Q: What does HSE06 ΔSCF on r²SCAN+rVV10 geometries give for a Si atom (in C6H15O3Si; bonded to 3 O, and to O of the surface) of the adsorbed product of the step O-H* + Si(OEt)4 → O-Si(OEt)3* + EtOH on α-Al2O3 (0001) (hydroxylated, bridging OH: 15.3 nm⁻²) (coverage 0.73 per nm²) (remark: its lab check passed, but had no case like this; the product may have lower forms)?
A: The Si 2p3/2 BE (vs. E_vac of the adsorbate-free surface, one-point calibration to experiment) is 106.84 eV.

Q: What does r²SCAN ΔSCF on r²SCAN+rVV10 geometries give for an Al atom (in C2H5Al; bonded to C, and to 4 W of the surface) of reacted AlEt3 (split into C2H5Al (on W) and 2 × C2H5 (on W)) on bare W(110) (coverage 0.88 per nm²) (remark: its lab check passed, but had no case like this; its calibration, in a metal, may not carry over; other products may be lower)?
A: The Fermi-referenced Al 2p3/2 XPS binding energy calibrated to a single measured peak is 71.79 eV.

Q: What does transition-state theory on PBEsol with r²SCAN+rVV10's prefactor give for a single W adatom on Mo(110) with In in a quarter of its top layer (remark: not checked against measurements; the added element's arrangement is assumed)?
A: The per-path rate constant for hopping in the lowest-barrier direction at 25 °C is 1e-25 s⁻¹, the per-path rate constant for hopping in the lowest-barrier direction at 100 °C is 4.4e-18 s⁻¹, the per-path rate constant for hopping in the lowest-barrier direction at 250 °C is 2.1e-09 s⁻¹ and the per-path rate constant for hopping in the lowest-barrier direction at 400 °C is 0.00014 s⁻¹.

Task: estimate the RPBE result for a single bismuth atom on the (0001) face of cobalt.
Answer: shortest distance to an Co atom at the transition state of the lowest-barrier hop 2.58 Å, height above the topmost atom of the clean surface at the saddle point of the lowest-barrier hop 2.18 Å, Bader partial charge at the lowest-barrier hop's transition state 0.15 e and magnitude of the adatom's Hirshfeld spin moment at the transition state of the lowest-barrier hop 0.14 Bohr magnetons

Task: estimate the ωB97X-D3(BJ) result for gaseous Ti(iPr)Cl3 (name: trichloro(isopropyl)titanium).
Answer: Hirshfeld partial charge on titanium 0.43 e, net Hirshfeld charge on the isopropyl fragment 0.02 e and Hirshfeld net atomic charge on each chlorine -0.15 e

Task: estimate the DFT-r2SCAN result for a Ga atom (neighbours O at 1.85, 1.87, 1.88 and 1.95 Å; nearest metal Ga at 2.93 Å; 5.34 Å from the defect) at an O vacancy (charge +1; the missing O was bonded to 3 Ga; nearest metals Ga at 1.8 Å, Ga at 2.4 Å, Ga at 2.8 Å, Ga at 2.9 Å and Ga at 3.1 Å) in amorphous In-Ga-Zn oxide (In:Ga:Zn = 1:4:1) (remark: not checked against measurements; a learned potential made the glass; this method's Ga and In couplings were 30 to 70% too small in two measured radicals; the isotropic part lacks core polarization; this form is never the stable one in HSE06).
Answer: A_iso(⁶⁹Ga) 54.8 MHz, smallest-magnitude principal value of the ⁶⁹Ga hyperfine tensor 53.1 MHz, ⁶⁹Ga hyperfine principal value (intermediate in magnitude) 53.3 MHz and ⁶⁹Ga hyperfine principal value (largest in magnitude) 58.0 MHz

Q: What does r²SCAN+rVV10 give for a t-ZrO2 (110) slab in vacuum (P42/nmc, 6 cation layers) (indexed on a 3.6 × 3.6 × 5.2 Å cell, with 3 H2O taken up on each face per 26 Å² cell) (remark: this method missed its lab check)?
A: The surface formation energy (mean of both faces, relative to the crystal and free H2O at 0 K) is -0.61 J/m² and the integral adsorption energy per H2O, starting from the uncovered film (negative for exothermic uptake) is -1.510 eV.

Task: estimate the r²SCAN+rVV10 result for the reaction H* + H* → H2(g) (recombinative desorption) at the two atoms of one dimer (Ge-H and Ge-H) on H-covered Si(001)-2×1, with its top three layers of Ge (2.36 nm² cell) (remark: this method missed its lab check on barriers; a higher saddle may lie on the way; other bonds change too; the surface rearranged as it relaxed).
Answer: activation energy 2.24 eV and activation energy of the reverse reaction starting from the adsorbed products 0.90 eV

Q: What does rev-vdW-DF2 give for breakdown of CH2CCO already adsorbed on rhodium (111) into CH2C* and CO* (remark: not checked against measurements)?
A: The reaction energy for separately adsorbed reactants and products is -1.23 eV.

Task: estimate the DFT-HSE06 result for Mn on Ga's site in InGaZnO4 (space group P2/m) (with its cations ordered, net spin 4 μB at charge 0 and 5 μB at charge -1) (remark: from an extrapolated curve; such barriers missed their lab check, and real ones can be far lower).
Answer: activation barrier for capture of an electron at charge 0, Marcus model 0.29 eV, classical barrier for hole capture at charge state -1 (configuration-coordinate diagram) 0.44 eV and nonradiative hole capture barrier in the Marcus approximation, charge state -1 before capture 0.37 eV

Task: estimate the DFT-r2SCAN result for a suspended (100)-oriented film, 1.07 nm in thickness, of Cu (space group Fm-3m) (6 atomic layers, with 7.8 O atoms/nm² adsorbed in an ordered layer on the top face) (remark: not checked against measurements).
Answer: E_ads per O atom (vs. ½ O2, negative = exothermic, ZPE excluded) -2.05 eV

Q: What does DFT-r2SCAN give for glide on (110) with slip vector 1/2[1-11] in AlNi (space group Pm-3m) (remark: not checked against measurements)?
A: The unstable stacking fault energy γ_usf with in-plane relaxation also allowed is 811 mJ/m² and the normalised shear displacement at the peak of the γ-line, relaxed laterally and along the normal is 0.47.